Computed values

We ran r²SCAN on Ca2Mg3Pt2In (Cm, monoclinic) (remark: metallic, and in good metals electrons carry most of the heat) and found that its Pugh's ductility index (B/G) is 2.11, its longitudinal speed of sound is 3.93 km s⁻¹, its sound velocity v_T (shear mode) is 2.12 km s⁻¹, its v_m is 2.36 km s⁻¹, its T_Debye is 249 K and its minimum lattice thermal conductivity is 0.57 W/mK.

When La6ZnAl5 (Cmmm) is calculated with r²SCAN, the L* value is 81, the CIE 1976 a* coordinate is 1, the CIELAB b* (+ yellow, − blue) is -9 and the chroma (C*_ab) is 9.

We ran r2SCAN+U on Ca2TiReO6 (P21/m) and found that its m_e* (22° from [10−1]) is 2.4 m_0, its effective mass of electrons at an angle of 23° to the crystallographic a axis is 3.4 m_0 and its electron effective mass along b is 5.2 m_0.

When Sc6HfIn5 (Immm, orthorhombic) is calculated with r²SCAN, the magnetization is 0.12 T and the spin polarization at the Fermi level is 30 %.

We ran r2SCAN+rVV10 on CaPTe3 (P21/c, monoclinic) and found that its ΔE_f is -0.70 eV/atom.

We ran r²SCAN on LiHgRhF6 (P-31c, trigonal) and found that its electric field gradient V_zz at Li is -0.019 ×10²¹ V/m², its asymmetry parameter η of the Li EFG tensor is 0.00, its magnitude of the Li quadrupole coupling constant is 0.018 MHz, its highest ν_NQR(Li) is 0.009 MHz, its electric field gradient V_zz at Rh is -0.90 ×10²¹ V/m² and its asymmetry parameter η of the Rh EFG tensor is 0.00.

We ran HSE on Rb2InMoF6 (Fm-3m, cubic) and found that its theoretical bandgap energy is 4.16 eV.

We ran r2SCAN+rVV10 on Ni2PtS6 (C2/m, monoclinic) and found that its modulus of rigidity (G) is 25.2 GPa, its E-modulus is 64.4 GPa, its Poisson's ratio ν is 0.28, its theoretical density is 5.16 g/cm³, its modulus of hydrostatic compression is 33.1 GPa and its elastic anisotropy (universal index) is 8.7.

We ran r²SCAN on YScNi2B2C2 (P4mm, tetragonal) and found that its modulus of rigidity (G) is 91.4 GPa, its E-modulus is 234 GPa, its Poisson's ratio ν is 0.28, its theoretical density is 5.42 g/cm³, its modulus of hydrostatic compression is 176 GPa and its elastic anisotropy (universal index) is 0.40.

When Gd(NO3)3 (P21/c, monoclinic) is calculated with r2SCAN+rVV10, the distance between the nearest nitrogen and oxygen atoms is 1.22 Å and the distance between the nearest gadolinium and oxygen atoms is 2.36 Å.

When TiTaAlC (P-6m2, hexagonal) is calculated with r²SCAN, the mean atoms-in-molecules (AIM) basin volume for Ti is 10.0 Å3, the mean atoms-in-molecules (AIM) basin volume for Ta is 14.8 Å3, the mean atoms-in-molecules (AIM) basin volume for Al is 19.4 Å3 and the mean atoms-in-molecules (AIM) basin volume for C is 11.8 Å3.

When C10H16N4O8P2 (P-1, triclinic) is calculated with r2SCAN+rVV10 shifted to the HSE06 gap, the refractive index n at 44° from [100] (λ = 589 nm) is 1.55, the n (λ = 589 nm, E at 23° to c) is 1.81 and the refractive index n at 48° from [100] (λ = 589 nm) is 2.31.